DFT results

At the r2SCAN level, the (100) face of Y3Co3Ga8 [Immm] shows a surface formation energy of 1.38 J/m². According to r2SCAN, the (001) face of Y3Al4 [Immm] has a surface formation energy of 0.96 J/m².